First-principles data

Q: What does MEAM (force field) give for tetragonal Fe-Co compound Fe3Co5 (space group I4/mmm, tetragonal) (remark: doubtful: it relaxed to a cell whose proportions differ from the given one's by over 8%)?
A: The bulk modulus is 213 GPa.

Q: What does PBEsol give for hexagonal Mo-Ru compound Mo3Ru5 (space group P-6m2, hexagonal)?
A: The bulk modulus is 313 GPa.

Q: What does HSE06 give for orthorhombic indium aluminum phosphide In2AlP3 (space group Cmc2_1, orthorhombic)?
A: The formation energy is -0.45 eV per atom.

Q: What does SG4 give for a nanosheet of monoclinic Nb2Sn3S7Se3 (space group Cm, monoclinic) (2-layer)?
A: The electron affinity is 5.39 eV.

Q: What does optPBE-vdW give for rhombohedral indium gallium zinc oxide (InGaZnO4) (space group R3m, rhombohedral)?
A: The theoretical widest gap near the Fermi level is 1.344 eV and the theoretical gap between filled and empty levels is 1.344 eV.
When InGaZnO4 (R-3m) is measured, the band gap is 3.5 eV (single crystal).

Q: What does vdW-DF-C09 give for a (001)-oriented film of Lu-Sn compound LuSn2 (thickness of about 8 Å, with substitution of the outermost Lu by Y)?
A: The theoretical band gap is 0.00 eV.

Task: estimate the HSE06 result for Lu2NbVO8 (space group I-4m2).
Answer: theoretical band gap 5.05 eV

Q: What does r2SCAN give for monoclinic molybdenum tungsten manganese silicide Mo2WMn6Si3 (space group C2/m, monoclinic)?
A: The formation energy is -0.07 eV per atom.

Task: estimate the PBEsol result for a Bi atom occupying a Sb lattice site (Bi(Sb)) (8-fold site) in hexagonal cerium titanium antimonide Ce3TiSb5 (space group P6_3/mcm, hexagonal) (1/20 substitution).
Answer: density of states within about 0.4 eV of the Fermi level 2.637 states/eV per atom, spin polarisation near the Fermi level 52.08 %, net spin moment of the cell 8.476 μB and largest spin moment on one atom 0.604 μB

Q: What does PET-OMat-S (machine-learned potential) give for Cs2Rb2KNaAs2 (space group P3m1)?
A: The shear modulus (Hill average) is 5.04 GPa, the Young's modulus (Hill average) is 13.10 GPa, the highest zone-centre vibration of the computed cell is 139.7 cm⁻¹, the energy of mixing from Rb4KNaAs2 and Cs4KNaAs2 in the P-6m2 structure is 5.242 meV/atom, the Poisson's ratio (Hill average) is 0.300 and the longitudinal speed of sound in a polycrystal is 2.354 km/s.

Q: What does N12 give for a neutral Sr vacancy (8-fold site) in Sr3Cr2O8 (space group C2) (26-atom cell)?
A: The theoretical widest gap near the Fermi level is 2.044 eV and the theoretical gap between filled and empty levels is 0.038 eV.

Task: estimate the HSE06 result for a (0001) slab of hexagonal Rh-Pt compound Rh3Pt (space group P6_3/mmc, hexagonal) (4.4 Å thin film).
Answer: theoretical band gap 0.00 eV